compound, symmetry, method, net magnetic moment μ [Bohr magnetons per atom]
BaSbSe2F, "Pmn21, orthorhombic", r2SCAN+rVV10, 0.00